First-principles data

transition-state theory on optB88-vdW//r2SCAN+rVV10 predicts that the reaction O-[C3H9Si]* + InCp → O-In* + [C3H9Si]C5H5 (InCp = (cyclopentadienyl)indium) at a full inhibitor layer of (dimethylamino)trimethylsilane (bound by SiMe3(NMe2) + H* → SiC3H9* + C2H7N; 2.5 per nm²), less one molecule per cell, on amorphous HfO2 with 6.7 OH per nm² (1.19 nm² cell, gas at 10 Pa) (remark: not checked against measurements; one patch of a glass that a learned potential made; with estimated vibrations) has a log10(net TOF / s⁻¹) at 150 °C, without competing reactions of -20.5, a log10(net TOF / s⁻¹) at 250 °C, without competing reactions of -16.5 and a log10(net TOF / s⁻¹) at 350 °C, without competing reactions of -13.7. r2SCAN+rVV10 gives the reaction Ru(acac)2(CO)2 → Ru(acac)2(CO)* + CO* (Ru(acac)2(CO)2 = bis(acetylacetonato)dicarbonylruthenium) on pristine Co(0001) (1.47 nm² surface unit cell) (remark: not checked against measurements) a reaction energy before product desorption, relative to the separated reactants of -3.13 eV. transition-state theory on rev-vdW-DF2//r2SCAN+rVV10 gives the reaction MoO2(acac)2 → MoO(acac)2* + O* (MoO2(acac)2 = bis(acetylacetonato)dioxomolybdenum) at a full inhibitor layer of acetic acid (bound by AcOH → C2H3O2* + ½ H2; 7.4 per nm²) on pristine W(110) (A = 1.48 nm², P = 10 Pa) (remark: not checked against measurements; from a constrained structure, not a true saddle; the inhibitors move aside, over an unknown barrier; with estimated vibrations) a log10 of the rate constant from the adsorbed state in s⁻¹ at 250 °C of -36.5. transition-state theory on optB88-vdW//r2SCAN+rVV10 predicts that the reaction O-H* + RuO4 → O-RuO3(OH)* on rutile SnO$_2$(110) terminated by 4.7 terminal and 4.7 bridging OH groups per nm² (A = 1.29 nm², P = 10 Pa) (remark: r2SCAN+rVV10 missed its lab check on sticking probabilities; includes a surface proton's move; sensitive to the slab's thickness; the product is barely a minimum) has a decadic logarithm of the reverse reaction rate constant, k in s⁻¹, at 250 °C of 12.6. transition-state theory on HSE06-D3(BJ)//r2SCAN+rVV10 gives the reaction O-H* + Ru(EtCp)2 → O-Ru(EtCp)* + EtCpH (Ru(EtCp)2 = bis(ethylcyclopentadienyl)ruthenium) at a full inhibitor layer of trimethoxy(phenyl)silane (bound by SiPh(OMe)3 + H* → SiC8H11O2* + CH4O; 2.1 per nm²), less one molecule per cell, on OH-terminated amorphous SiO$_2$ (4.1 OH nm⁻²) (A = 1.45 nm², P = 10 Pa) (remark: not checked against measurements; one patch of a glass that a learned potential made; the reference layer relaxed to a lower form; the slab has a lower form; with estimated vibrations) a log10(k$_{des}$/s⁻¹) of the gaseous product at 250 °C of 3.7. r2SCAN+rVV10 predicts that TaCl5 adsorbed on a full inhibitor layer of butanethiol (bound by BuSH → C4H9S* + ½ H2; 5.7 per nm²) on bare Ru(0001) (1.57 nm² cell) (remark: not checked against measurements) has a molecular E$_{ads}$, negative for exothermic adsorption of -0.66 eV. rev-vdW-DF2//r2SCAN+rVV10 gives MoCl5 adsorbed on a full inhibitor layer of iodoethane (bound by EtI → C2H5* + I*; 1.7 per nm²) on bare (100) face of TiN (1.78 nm² surface unit cell) (remark: not checked against measurements; its electronic state is in doubt; the inhibitors move aside, over an unknown barrier) a molecular E$_{ads}$, negative for exothermic adsorption of -4.77 eV. r2SCAN+rVV10 predicts that the reaction Ru(PhEt)(Et-chd) → Ru(Et-chd)* + PhEt* (Ru(PhEt)(Et-chd) = (1-ethyl-1,4-cyclohexadiene)(ethylbenzene)ruthenium) on pristine Cu(111) (1.48 nm² surface unit cell) (remark: the saddle may be that of another motion) has a Ru-C interatomic distance at the TS geometry (min. of 6 bonds broken in the reaction) of 2.15 Å, a longest of the 6 scissile Ru–C bond lengths in the TS geometry of 3.14 Å and a lower limit of the transition-state imaginary frequency of 42 cm^-1. rev-vdW-DF2//r2SCAN+rVV10 gives the reaction O-H* + Ru(EtCp)(dmpd) → O-Ru(dmpd)* + EtCpH (Ru(EtCp)(dmpd) = (2,4-dimethylpentadienyl)(ethylcyclopentadienyl)ruthenium) on a-WO$_3$ surface (4.1 OH nm⁻²) representing the native oxide of tungsten (1.46 nm² surface unit cell) (remark: r2SCAN+rVV10 missed its lab check on barriers; one patch of a glass that a learned potential made) an activation energy E$_a$ referenced to the adsorbed state of 0.72 eV and a ΔE$_{TS}$ (vs. separated reactants) of -0.19 eV. transition-state theory on optB88-vdW//r2SCAN+rVV10 gives MoCl5 adsorbed on a full inhibitor layer of pyridine (bound by pyridine → C5H4N* + ½ H2; 5.2 per nm²) on uncovered cubic TaN(100) in a distorted form (A = 1.54 nm², P = 10 Pa) (remark: not checked against measurements; each molecule is taken to wait as the bound ion; the adsorbed precursor is ionized, so this holds only at about one per cell; the ideal slab's distortion is peculiar to this cell; the reference layer relaxed to a lower form; with estimated vibrations) a base-10 logarithm of the equilibrium fractional coverage of the intact adsorbate at 400 °C, without reactions of 0.0. transition-state theory on rev-vdW-DF2//r2SCAN+rVV10 gives MoCl5 adsorbed on a full inhibitor layer of (dimethylamino)trimethylsilane (bound by SiMe3(NMe2) → SiC5H14N* + H*; 2.7 per nm²), less one molecule per cell, on bare CoSi$_2$(111) with the surface stacking sequence Si/Co/Si (A = 1.10 nm², P = 10 Pa) (remark: not checked against measurements; the adsorbed precursor is ionized, so this holds only at about one per cell; with estimated vibrations) a base-10 logarithm of the equilibrium fractional coverage of the intact adsorbate at 400 °C, without reactions of -4.5. transition-state theory on HSE06-D3(BJ)//r2SCAN+rVV10 predicts that the reaction Si-H* + HfCl4 → Si-HfCl3* + HCl on Si(100)-(2×1), with one NH2 and one H on each dimer, and every NH2 on the same side of the row (1.18 nm² cell, gas at 10 Pa) (remark: r2SCAN+rVV10 missed its lab check on sticking probabilities; with estimated vibrations) has a log10 of the rate constant from the adsorbed state in s⁻¹ at 250 °C of -7.0.